Computed values

r2SCAN gives La5NiAg4 (space group P4/mmm) a plasma energy ħω_p of 4.33 eV, a root-mean-square Fermi velocity of 4.67 ×10⁵ m/s, a ρλ of 13.1 ×10⁻¹⁶ Ω m², a smallest principal plasma frequency of 3.82 eV, a highest plasma frequency ωp in any direction of 4.56 eV and an electrical resistivity times electron mean free path (ρ·λ) for transport along the best axis of 11.7 ×10⁻¹⁶ Ω m².

r2SCAN predicts that Ni₂PtZn (space group I4̄m2) has a minimum Ni–Ni interatomic distance of 2.58 Å, a dNN(Ni–Pt) of 2.58 Å and a dNN(Ni–Zn) of 2.58 Å.